Formula; System; Theory; Remark; Fermi contact term for ¹¹⁵In [MHz]; ¹¹⁵In A-tensor principal value (smallest by absolute value) [MHz]; Principal ¹¹⁵In hyperfine coupling constant of intermediate magnitude [MHz]; ¹¹⁵In HFCC (largest-magnitude principal component) [MHz]
non-crystalline InGaZnO₄ formed by cooling at 3 kelvin per picosecond; "In atom (neighbours O at 2.13, 2.16, 2.18, 2.18 and 2.22 Å; nearest metal Ga at 3.10 Å; 2.36 Å from the defect) at an O vacancy (charge +1; the missing O was bonded to 3 In; nearest metals In at 1.8 Å, In at 2.3 Å, In at 2.4 Å, Ga at 2.9 Å and Ga at 3.5 Å)"; r²SCAN; "not checked against measurements; a learned potential made the glass; it may ionize in a larger cell; this method's Ga and In couplings were 30 to 70% too small in two measured radicals; the isotropic part lacks core polarization; this form is never the stable one in HSE06"; 239; 233; 233; 251